Computed values

| Compound | Case | Functional | Remark | Result |
|---|---|---|---|---|
| H-covered Ge(111) with one adatom bound to each topmost Ge | etch step (*Ge)SiHF2 + HF(g) + H2O(g) → *GeH + H2O(g) + SiHF3(g) (HF breaking the last Si-Ge back bond, with H2O as the proton's relay), 1.25 nm² supercell | transition-state theory on HSE06-D3(BJ)//r2SCAN+rVV10 with a ωB97M-V cluster correction | r2SCAN+rVV10 missed its lab check on barriers; a lower path may exist; other bonds change too | base-10 logarithm of the first-order rate constant in s⁻¹ for reaction of the adsorbed reactant at 25 °C -7.0; base-10 logarithm of the first-order rate constant in s⁻¹ for reaction of the adsorbed reactant at 250 °C 0.7; base-10 logarithm of the first-order rate constant in s⁻¹ for reaction of the adsorbed reactant at 600 °C 4.8 |
| clean (1̄11) facet of m-ZrO₂ | ligand transfer O* + COF2 → O-COF* + F*, which hands F to a top Zr atom (originally bonded to 6 O), surface unit cell of 1.33 nm² | transition-state theory on ωB97M-V//r2SCAN+rVV10 | not checked against measurements; a higher saddle may lie on the way; a lower path may exist; the ligand ends on another atom; the saddle covers only a later part of the step | log10 of the first-order rate constant in s⁻¹ for reaction of the adsorbed reactant at 150 °C 10.2; log10 of the first-order rate constant in s⁻¹ for reaction of the adsorbed reactant at 250 °C 10.5; log10 of the first-order rate constant in s⁻¹ for reaction of the adsorbed reactant at 350 °C 10.8 |